Calculated properties

crystal & space group & method & enthalpy of formation [eV per atom] \\
\hline
HgPt2I6 & P-1 & r2SCAN+rVV10 & -0.2 \\